formula	space group	case	theory	remark	result
Lu3ZrSe4	Pm-3m, No. 221	constrained to the Lu3ZrS4 lattice	r²SCAN	doubtful	mean density of states in a window of roughly ±0.2 eV centred on E_F 0.513 states/eV per atom
NbSi2C3	I-4m2	-3% uniaxial strain along [001], other dimensions held	LAK	-	mean density of states in a window of roughly ±0.2 eV centred on E_F 0.414 states/eV per atom
Au2CuIn	P3m1, No. 156	-	GGA-PBE	-	mean density of states in a window of roughly ±0.2 eV centred on E_F 0.271 states/eV per atom; Fermi-surface average of v_F 8.782 10⁵ m/s
zirconium(III) nitride	Fm-3m, No. 225	constrained to the NbN lattice	LAK	-	mean density of states in a window of roughly ±0.2 eV centred on E_F 0.294 states/eV per atom; Fermi-surface average of v_F 11.20 10⁵ m/s
CaZn2Si2	Imm2, No. 44	-	GGA-PBEsol	-	mean density of states in a window of roughly ±0.2 eV centred on E_F 0.236 states/eV per atom
TiMo3N4	P-6m2, No. 187	(0001) biaxial strain, ε_∥ = +1.5%, ε_⊥ = 0	GGA-PBE	-	mean density of states in a window of roughly ±0.2 eV centred on E_F 0.483 states/eV per atom; strain energy 9.679 meV atom⁻¹; average of the two in-plane principal stresses (tension taken as positive) 10.21 GPa
bcc gold	-	-	LDA+SOC	-	mean density of states in a window of roughly ±0.2 eV centred on E_F 0.309 states/eV per atom; Fermi-surface average of v_F 13.01 10⁵ m/s
ordered W0.5Mo0.5N	P63/mmc, No. 194	under biaxial strain of +0.8% in the (0001) plane	GGA-PBE	-	mean density of states in a window of roughly ±0.2 eV centred on E_F 0.368 states/eV per atom; strain energy 2.574 meV atom⁻¹; average of the two in-plane principal stresses (tension taken as positive) 5.500 GPa
Mg2CdZnSe4	P4/mmm, No. 123	-	GGA-PBE	doubtful	mean density of states in a window of roughly ±0.2 eV centred on E_F 0.108 states/eV per atom
HfVRe	Imma, No. 74	+3% shear, axes [001] and [100]	GGA-PBEsol	-	mean density of states in a window of roughly ±0.2 eV centred on E_F 0.512 states/eV per atom; strain energy 4.835 meV atom⁻¹; shearing stress (τ) 3.183 GPa
TlAuBi2	P4/mmm, No. 123	-	DFT-LDA	-	mean density of states in a window of roughly ±0.2 eV centred on E_F 0.509 states/eV per atom
In3Bi	Fm-3m	on the lattice of Li3Bi	GGA-PBE	doubtful	mean density of states in a window of roughly ±0.2 eV centred on E_F 0.513 states/eV per atom; Fermi-surface average of v_F 11.06 10⁵ m/s
titanium(III) nitride	-	-	AM05	-	mean density of states in a window of roughly ±0.2 eV centred on E_F 0.401 states/eV per atom; Fermi-surface average of v_F 7.365 10⁵ m/s
Ti2WAl5	Pmm2	-	GGA-PBE	-	mean density of states in a window of roughly ±0.2 eV centred on E_F 0.574 states/eV per atom
LaZn5	P6/mmm, No. 191	-	GGA-PBEsol	-	mean density of states in a window of roughly ±0.2 eV centred on E_F 0.403 states/eV per atom
WCrN	P4/nmm, No. 129	-	GGA-PBE	-	mean density of states in a window of roughly ±0.2 eV centred on E_F 0.521 states/eV per atom